Ag2HgBr2I2 [P1]; r²SCAN+SOC; theoretical band gap 1.46 eV
ordered Mg0.25Hg0.75S0.5Se0.5 [R3m]; HSE06 hybrid DFT; theoretical band gap 0.47 eV
VO2 [Pa-3], same cell size and shape as SnO2; HSE06 hybrid DFT (remark: doubtful); theoretical band gap 1.12 eV [experiment: unstrained VO2 (phase not stated): band gap 0.67 eV (semiconducting state, below transition)]
Pd7In [I4/mmm], under 7.5 GPa pressure; DFT (PBEsol); theoretical band gap 0.00 eV